First-principles data

| Compound | Space group | Case | Method | Remark | Result |
|---|---|---|---|---|---|
| 1L PbGeSSe (SnS-type, top Ge/S, bottom Pb/Se) | - | uniform polarization reversal at fixed lattice | HSE06 on r²SCAN+rVV10 geometries | not checked against measurements; not at this method's own saddle | barrier to polarisation reversal 341.63 meV per 4-atom cell |
| adsorbed hydrogen atom on a molybdenum (321) surface already bearing 2.4 acetylacetonate groups per square nanometer | - | 1.67 nm² cell, acac: acetylacetonate | RPBE//rev-vdW-DF2 | the same calculation in rev-vdW-DF2 missed its lab check on clean surfaces; the clean surface's cell may differ in width | ΔΔE_ads vs. clean surface (positive = weaker binding) 0.07 eV |
| AlN | P63mc | ordered alloy with O on 1 of 8 N sites, wurtzite structure, neutral Al8N7O cell of symmetry P1, in tension along [0001], other stresses relaxed | r2SCAN meta-GGA | the cell distorts with no load, and only one orientation of that was followed; a metastable form, as the cell has a lower one with no load | Al-N bond length (most elongated bond of this type) under a tensile strain of 12.5% 2.146 Å; Al-N bond length (most elongated bond of this type) under a tensile strain of 13.3% 2.174 Å; Al-N bond length (most elongated bond of this type) under a tensile strain of 13.6% 2.186 Å |
| reaction Si(CH3)(N(CH3)2)* → N(CH3)2* + SiCH3* on W(110) | - | - | RPBE//rev-vdW-DF2 | not checked against measurements | reaction energy at infinite separation of the adsorbed species -0.55 eV |
| wurtzite Zn0.67Mg0.33O with S on 8.33% of the anion sites | - | stress-free, one quasi-random Zn32Mg16O44S4 cell | DFT-LDA | the same calculation in r2SCAN+rVV10 missed its lab check | ε∞ (E ⊥ c) 4.22; high-frequency dielectric constant parallel to the c axis 4.35 |
| Ga–Sb bond cleavage in Ga(OH)2(H2O)-SbH2 (a cluster model of GaSb) by HBr in aqueous solution | - | 3 more waters included explicitly, 1 mol dm⁻³ etchant with its components already associated, metal first takes up the new ligand | PBE0-D3(BJ)/SMD//B3LYP-D4 | this method missed its lab check; the change with temperature is unreliable; the metal has fewer neighbors than in many solids, so may react far more easily than its film; the metal may hold too few waters; ωB97M-V's barriers on metals are below measured ones | log10 of the per-bond transition state theory rate in s⁻¹ at 80 °C with 1 M preformed etchant complex -2.1 |
| HfH(cyclo[CCHCHCHCH])Cl adsorbed on Hf/N-terminated HfN(100) | - | - | optB88-vdW//rev-vdW-DF2 | the same calculation in rev-vdW-DF2 missed its lab check | reaction energy to form it from solid hafnium and gaseous CH4, HCl and H2 0.70 eV |
| the gas-phase protolysis BF(CH3)2 + HF → BF2CH3 + CH4 | - | - | ωB97M-V//ωB97X-D3(BJ) | - | Eckart tunnelling correction κ for the highest-energy TS at 100 °C 2.7; Eckart tunnelling correction κ for the highest-energy TS at 200 °C 1.8; Eckart tunnelling correction κ for the highest-energy TS at 300 °C 1.5; Eckart tunnelling correction κ for the highest-energy TS at 400 °C 1.3 |
| monoclinic ZrO2 | P21/c | Ti on Zr's site next to interstitial O, charge -1, spin 1/2, about C1 symmetry, nucleus: Zr with 8 O at 2.07 to 2.35 Å, 2.13 Å from the atom with the most spin | DD-PBE0 on HSE06 geometries | this charge is never the stable one; the isotropic part lacks core polarization | axial hyperfine parameter b of ⁹¹Zr (defined by A∥ = a + 2b) 0.36 MHz |
| m-hafnium oxide | - | zirconium-copper pair (Zr_Hf–Cu_i), charge +2, spin 1/2, about C1 symmetry, nucleus: Zr with 7 O at 2.04 to 2.26 Å, part of the defect, 3.8 Å from the atom with the most spin | r²SCAN on HSE06 geometries | hardly checked against measurements for such a metal; the isotropic part is numerically unsure by about 3 MHz; the isotropic part lacks core polarization; in a test radical the isotropic part was over 25% off the all-electron value | ⁹¹Zr isotropic hyperfine coupling constant -1.39 MHz |
| solution-phase oxidation of the Si-Si linkage of SiH(OSiH3)2-SiH3 (a molecular cluster representing silicon's native oxide) by H2O2 together with HCl in water | - | 3 more explicit waters, c(etchant) = 1 mol/L, etchant preassembled, oxidation in one step | r²SCAN-D4/SMD//B3LYP-D4 | this method missed its lab check | ΔG(separated reactants → reactant complex) at 25 °C 37.9 kJ mol⁻¹; transition-state Gibbs free energy relative to separated reactants, formation of 2 Si-O bonds with Si-Si and O-O cleavage and 3 H transfers at 25 °C 78.3 kJ mol⁻¹; relative free energy of the product complex (PC) at 25 °C, with the sum of the isolated reactants set to zero -513.9 kJ mol⁻¹ |
| initially bare Cu(111), then modified (added N: 4.6 per nm²) | - | recoil ejection of CuN from the surface, kick along the outward normal to the group CuN as a whole with ligands that it shared with its neighbours, which has 8 Cu-Cu, 1 Cu-N and 3 N-Cu bonds to the surface and whose Cu lies 0.27 Å below the highest atom, 0.66 nm² cell at 0 K | RPBE on r²SCAN geometries | the same calculation in r2SCAN missed its lab check on differences between elements' cohesive energies | unrelaxed removal energy of neutral CuN (all atoms fixed) 5.40 eV |
| reaction TiCpCl3* → TiCl3* + (Cp)* on Al-terminated Al3Ti(110) precovered with 2.9 CH3CH(CH2)CH3 per nm² | - | slab area 1.4 × 10⁻¹⁴ cm² per cell | r²SCAN+rVV10//rev-vdW-DF2 | the same calculation in rev-vdW-DF2 missed its lab check on clean surfaces' barriers; the program warned about an electronic state; the barrier may be too high, as the path starts above the reactants' lowest state; the layer rearranges into a higher form than its reference, and a lower one may exist; the search may have missed a lower arrangement of the layer | activation energy (E_a) relative to the adsorbed reactant state 1.79 eV |
| H diffusion along the coincidence interface of Ru(0001) with Ti(0001) | - | 16:13 interface supercell, azimuthal rotation 13.9°, misfit strain of 2.2% and 2.2% taken up by Ti | DFT (PBEsol) | the same calculation in r2SCAN missed its lab check; an idealized interface; metastable, as the host can rebuild around the defect; the defect probably lies lower away from the interface | total activation energy for diffusion along [2-1-10] 0.45 eV; total activation energy for diffusion along [01-10] 0.45 eV; change in diffusion activation energy from bulk to boundary (direction of lowest activation energy) -0.13 eV; activation energy in the easiest direction minus the bulk value, plus the segregation energy -0.64 eV |
| α-In2Se3-structured bilayer In2S3 with cation coordination 4-6-6-4 and site sequence AbBcA BaCcB from bottom to top | - | out-of-plane pressure of 8 GPa, stacking labeled bottom to top, anions in uppercase | DFT-LDA | not checked against measurements; a layer's own planes slip at some shifts, so it may keep its form only by symmetry | distance from the top atomic plane of the lower layer to the bottom atomic plane of the upper layer 2.203 Å; electrostatic potential difference (vacuum above minus vacuum below) 45.1 mV; ω_shear (rigid layers) 34.2 1/cm; wavenumber of the rigid-layer breathing mode 57.4 1/cm; average electrostatic potential at the top-layer atoms relative to the bottom-layer atoms 42.9 mV |
| 4H-SiC(000-1), with one H on each top C atom, after adsorbing 4.1 HF per nm² | - | 0.98 nm² cell | r²SCAN+rVV10 | a rebuilt layer, which a real surface needn't reach; from a provisional projection; on the hexagonally stacked one of this polytype's two terraces | average H–C ICOHP of added H bonded to 1 C -9.14 eV; average covalent bond order ICOBI between H and C for newly added H bonded to 1 C 0.90 |
| alpha-alumina | - | hafnium-magnesium pair (Hf_Al–Mg_Al), charge +1, spin 1/2, about C1 symmetry, nucleus: Mg with 6 O at 1.89 to 2.36 Å, part of the defect, 2.36 Å from the atom with the most spin | DD-PBE0 on HSE06 geometries | - | C_Q(²⁵Mg) 11.0 MHz; spin density integrated over the atom's Voronoi cell 0.005 electrons |
| amorphous In-Ga-Zn oxide (In:Ga:Zn = 1:2:1) | - | O atom (bonded to 2 Ga and 1 Zn; 3.34 Å from the defect) at an O vacancy (charge 0; the missing O was bonded to 1 In, 1 Ga and 1 Zn; nearest metals Ga at 1.6 Å, Zn at 1.8 Å, In at 2.5 Å, Zn at 3.2 Å and Ga at 3.3 Å) | LAK on r²SCAN geometries | such values missed their lab check; a learned potential made the glass | electric quadrupole coupling constant C_Q of the O-17 nucleus 4.26 MHz |
| amorphous In-Ga-Zn oxide (In:Ga:Zn = 1:3:6) | - | O atom (bonded to 2 Ga and 1 Zn; 3.59 Å from the defect) at an O vacancy (charge 0; the missing O was bonded to 1 Ga and 3 Zn; nearest metals Ga at 1.6 Å, Zn at 1.6 Å, Zn at 2.1 Å, Zn at 2.4 Å and Ga at 3.4 Å) | r2SCAN meta-GGA | such values missed their lab check; a learned potential made the glass | electric quadrupole coupling constant C_Q of the O-17 nucleus 3.96 MHz; quadrupolar asymmetry parameter η_Q 0.82 |
| amorphous In-Ga oxide (In:Ga = 2:1) | - | Ga atom (bonded to 5 O at 1.87 to 2.25 Å), defect-free, quenched sample 3 | LAK on r²SCAN geometries | such values missed their lab check; a learned potential made the glass | ⁷¹Ga quadrupole coupling C_Q (eQV_zz/h) 15.7 MHz |
| an O vacancy near the interface of nitrided SiO2 on 4H-SiC(11-20) | - | 3.4 Å into the amorphous SiO2 from interface 1, at a site bonded to 2 Si | TASK | one site in one model; the same calculation in HSE06 missed its lab check | U_eff (q = +1) -0.85 eV |
| TiN(111) terminated by a full NH layer at the next N lattice sites | - | reaction N-H* + WF6 → N-WF5* + HF (first ligand exchange), slab model with a 0.93 nm² lateral cell | r²SCAN+rVV10 | this method missed its lab check on barriers; a higher saddle may lie on the way; a lower path may exist; a structure isn't fully relaxed | backward barrier from the adsorbed products 0.19 eV |
| platinum | Fm-3m | non-close-packed step running along [11-2] on the (111) surface, unreconstructed monolayer-high step modeled by a (132) vicinal slab with 5.5 Å terraces, at the Pt site having 8 neighbors within a radius of 3.32 Å | DFT (PBEsol) | - | z − z_bulk (z along the outward normal of the vicinal surface) -0.09 Å; mean signed deviation of bond lengths from their bulk values -1.5 %; centre of the occupied d band (ε_d − E_F) -2.73 eV |
| trimolybdenum silicide | Pm-3n | vacancy-assisted tungsten migration, Mo-site substitutional–vacancy pair, vacancy also on the Mo site | RPBE on r²SCAN geometries | not checked against measurements; an upper bound; activation energies built on it missed their lab check | migration energy along [100] 3.00 eV; E_m (3D), upper bound 3.20 eV; highest transition-state energy among the impurity hops, referenced to the ground-state impurity–vacancy complex 1.43 eV |
| HfSSe (Se/Hf/S, bottom to top) atop monolayer SnS2, AbC AcB stacking | - | atomic planes listed from the bottom, A/B/C for anions, layers strained to share one in-plane unit cell | DFT-LDA | not checked against measurements | theoretical bandgap energy 0.39 eV |
| a bilayer of SnSSe (S-Sn-Se from the bottom) on SnSSe (Se-Sn-S from the bottom) sliding from AcB CaB to AcB AbC stacking | - | sites lettered from the bottom, anions in capitals | DFT-LDA | the same calculation in r2SCAN+rVV10 missed its lab check | shear DW width (FK model) 2.92 nm |
| Ga7AlAs8 | F-43m | sodium-on-gallium substitution, ordered alloy, 24g site, 4 As neighbours at a mean 2.46 Å | HSE06 hybrid DFT | a lower state may be missing; spin-orbit coupling matters here, and is left out; may be too deep | (0/-) charge transition level above the VBM 0.32 eV; (0/-) charge transition level below the CBM 1.17 eV |
| O at a subsurface interstitial site of Al-terminated NiAl(100) | - | 1.5 O atoms/nm², lowest-energy site within 2.15 Å below the surface | BEEF-vdW on rescaled rev-vdW-DF2 geometries | the same calculation in rev-vdW-DF2 missed its lab check on pure metals | energy with respect to surface-adsorbed O 2.85 eV |
| Co–CH3N(CH2)CH2CH2N(CH3)CH3 bond cleavage, Co(CH3N(CH2)CH2CH2N(CH3)CH3)* → Co* + CH3N(CH2)CH2CH2N(CH3)CH3*, on Co/Si-terminated CoSi2 (110) | - | - | harmonic transition-state theory on r²SCAN+rVV10//rev-vdW-DF2 | the same calculation in rev-vdW-DF2 missed its lab check on barriers; an earlier saddle may be higher | decadic logarithm of the forward rate coefficient in s⁻¹ at 200 °C 6.2; decadic logarithm of the forward rate coefficient in s⁻¹ at 300 °C 7.4; decadic logarithm of the forward rate coefficient in s⁻¹ at 400 °C 8.2; log₁₀(k_−1/s⁻¹), reverse step, per site with θ = 1 for each reacting adsorbate, T = 300 °C 3.7 |
| reactant complex for gas-phase abstraction from AlH(CH3)2 by atomic fluorine to give Al(CH3)2 and HF | - | doublet spin state | PBE0-D3(BJ)//ωB97X-D3(BJ) | not checked against measurements | H(298 K) − ΣH(free reactants, 298 K) -343.2 kJ mol⁻¹ |
| the gas-phase addition MoO2(acac)2 + BH3 → MoH(O)(BH2O)(acac)2 | - | acac: acetylacetonate | PW6B95-D3(BJ)//ωB97X-D3(BJ) | not checked against measurements | enthalpy change at 298 K from the separated reactants to the singlet activated complex of step 2 of 2 -45.4 kJ mol⁻¹ |
| α-cristobalite SiO2(101) with 4.9 single silanols per nm² | - | Al atom (bonded to 3 C, and to O of the surface) of intact adsorbed Al(tBu)3, coverage 0.61 per nm² | PBEsol ΔSCF on r²SCAN+rVV10 geometries | not checked against measurements | core-level Al 2p3/2 binding-energy shift (relative to Al bonded to 3 C in gaseous Al(tBu)3) -1.13 eV |